First-principles data

r2SCAN run on hafnium niobium arsenide HfNb2As (space group Cmcm) finished: interband imaginary permittivity ε″ at 0.5 eV = 32, interband imaginary permittivity ε″ at 0.75 eV = 36, interband imaginary permittivity ε″ at 1 eV = 32, interband imaginary permittivity ε″ at 1.25 eV = 30, interband imaginary permittivity ε″ at 1.5 eV = 26, interband imaginary permittivity ε″ at 2 eV = 21
r2SCAN run on Ca2Pt4Ga3Sb (space group P-4m2) finished: interband imaginary permittivity ε″ at 0.5 eV = 54, interband imaginary permittivity ε″ at 0.75 eV = 44, interband imaginary permittivity ε″ at 1 eV = 41, interband imaginary permittivity ε″ at 1.25 eV = 35, interband imaginary permittivity ε″ at 1.5 eV = 31, interband imaginary permittivity ε″ at 2 eV = 15
r2SCAN run on tantalum niobium antimonide TaNb6Sb (space group Pm-3) finished: interband imaginary permittivity ε″ at 3 eV = 19, interband imaginary permittivity ε″ at 5 eV = 12
r²SCAN+rVV10 run on palladium vanadium telluride Pd3VTe4 (space group R3m) finished: interband imaginary permittivity ε″ at 0.5 eV = 37, interband imaginary permittivity ε″ at 0.75 eV = 20, interband imaginary permittivity ε″ at 1 eV = 10, interband imaginary permittivity ε″ at 1.25 eV = 13, interband imaginary permittivity ε″ at 1.5 eV = 14, interband imaginary permittivity ε″ at 2 eV = 13
r2SCAN run on intermetallic Ba2PdAu (space group P2_1/m) finished: interband imaginary permittivity ε″ at 3 eV = 8.4, interband imaginary permittivity ε″ at 5 eV = 4.4
r2SCAN run on intermetallic SrPtAl9 (space group P6_3/mmc) finished: interband imaginary permittivity ε″ at 3 eV = 20, interband imaginary permittivity ε″ at 5 eV = 4.0
r2SCAN run on intermetallic Ru2TiIn (space group P4/mmm) finished: interband imaginary permittivity ε″ at 3 eV = 23, interband imaginary permittivity ε″ at 5 eV = 11
r2SCAN run on zirconium nickel carbide ZrNiC (space group P-62m) finished: interband imaginary permittivity ε″ at 3 eV = 17, interband imaginary permittivity ε″ at 5 eV = 10
r²SCAN+rVV10 run on Sn3AsSCl (space group P2_1/m) finished: interband imaginary permittivity ε″ at 0.5 eV = 6.0, interband imaginary permittivity ε″ at 0.75 eV = 11, interband imaginary permittivity ε″ at 1 eV = 13, interband imaginary permittivity ε″ at 1.25 eV = 11, interband imaginary permittivity ε″ at 1.5 eV = 13, interband imaginary permittivity ε″ at 2 eV = 19
r2SCAN run on intermetallic Y5Ru (space group P4/mmm) finished: interband imaginary permittivity ε″ at 0.5 eV = 65, interband imaginary permittivity ε″ at 0.75 eV = 56, interband imaginary permittivity ε″ at 1 eV = 44, interband imaginary permittivity ε″ at 1.25 eV = 25, interband imaginary permittivity ε″ at 1.5 eV = 18, interband imaginary permittivity ε″ at 2 eV = 16
r2SCAN run on intermetallic Ba4AgAu (space group P4/mmm) finished: interband imaginary permittivity ε″ at 3 eV = 4.1, interband imaginary permittivity ε″ at 5 eV = 3.8
r2SCAN run on Sr5Al2Sn5 (space group C2/m) finished: interband imaginary permittivity ε″ at 0.5 eV = 22, interband imaginary permittivity ε″ at 0.75 eV = 22, interband imaginary permittivity ε″ at 1 eV = 23, interband imaginary permittivity ε″ at 1.25 eV = 18, interband imaginary permittivity ε″ at 1.5 eV = 17, interband imaginary permittivity ε″ at 2 eV = 18